First-principles data

compound  space group  case  method  remark  result
pair of neutral Y and Tl atoms in vacuum  -  lowest state found, positive when the dipole vector (− to +) points toward Tl  scalar-relativistic r2SCAN  -  dipole at 0.8 Å internuclear separation -6.32 D; dipole at 0.9 Å internuclear separation -6.51 D; dipole at 1 Å internuclear separation -7.04 D; dipole at 1.1 Å internuclear separation -7.68 D; dipole at 1.2 Å internuclear separation -5.87 D; dipole at 1.3 Å internuclear separation -5.93 D
4H-SiC  P63mc  Co on C's site, on the 2a site with 4 Si neighbours at a mean 1.89 Å  hybrid DFT (HSE06)  less sure for a partly filled d or f shell; the host's gap may be too narrow; this method missed its lab check  (2+/+) defect level above the top of the valence band 0.75 eV; (2+/+) defect level below the bottom of the conduction band 2.39 eV
hydroxylated monoclinic ZrO2(-111) facet bearing 4.5 bridging OH groups per square nanometer  -  reaction MoO2Cl2 → MoO2Cl* + Cl*, 1.33 nm² of surface per supercell  rev-vdW-DF2//r2SCAN+rVV10  not checked against measurements; other bonds change too  ΔE_rxn (separated reactants → adsorbed products) -2.14 eV
AlCl3 adsorbed on the hydroxylated bixbyite In2O3 (111) surface (3.4 bridging OH nm⁻²)  -  molecularly adsorbed at 0.56 per nm²  RPBE-D3//r2SCAN+rVV10  not checked against measurements; at best metastable, as a reacted form is lower in r2SCAN+rVV10  adsorption energy relative to ½ Al2Cl6 -2.09 eV
dimerized Si(100)-(2×1) with one terminal Si-Cl bond per dimer atom  -  etch step (*Si)2(*SiCl)Si• + SF6(g) → (*Si)2(*SiCl)SiF + SF5(g) (the dangling bond taking F from SF6), simulation box with 1.18 nm² in-plane area  HSE06-D3(BJ)//r2SCAN+rVV10 with a ωB97M-V cluster correction  r2SCAN+rVV10 missed its lab check on barriers; semilocal DFT tends to lower or remove radicals' barriers  E_a (from the adsorbed state) 0.76 eV; TS energy relative to isolated reactants 0.55 eV; transition-state energy relative to the adsorbed products 2.16 eV; ΔE_overall (maximum of later-state minus earlier-state energy, incl. desorption) 0.76 eV
A-type La2O3  -  nickel at the lanthanum position  hybrid DFT (HSE06)  -  nearest-neighbour distance d_NN of Ni (neighbour: O), charge +3 1.86 Å; displacement of Ni from the lattice site in charge state +3 0.91 Å; nearest-neighbour distance d_NN of Ni (neighbour: O), charge +2 1.82 Å; displacement of Ni from the lattice site in charge state +2 0.56 Å; nearest-neighbour distance d_NN of Ni (neighbour: O), charge 0 1.79 Å; displacement of Ni from the lattice site in charge state 0 1.06 Å
amorphous SiO2 with 4.1 OH per nm²  -  reaction O-[C3H9Si]* + ZnEt2 → O-ZnEt* + [C3H9Si]Et (ZnEt2 = diethylzinc) at a full inhibitor layer of (dimethylamino)trimethylsilane (bound by SiMe3(NMe2) + H* → SiC3H9* + C2H7N; 2.8 per nm²), less one molecule per cell,, 1.45 nm² cell, gas at 10 Pa  transition-state theory on r2SCAN+rVV10  not checked against measurements; one patch of a glass that a learned potential made; the slab has a lower form; with estimated vibrations  log10 of the site-normalised net rate (s⁻¹) at 150 °C, parallel reactions not considered -18.1; log10 of the site-normalised net rate (s⁻¹) at 250 °C, parallel reactions not considered -14.8; log10 of the site-normalised net rate (s⁻¹) at 350 °C, parallel reactions not considered -12.5
the gas-phase dissociation SiF3(acac)⁻ → SiF2(acac)⁻ + F  -  acac: acetylacetonato  ωB97M-V//ωB97X-D3(BJ)  not checked against measurements  E_diss at 0 K 5.83 eV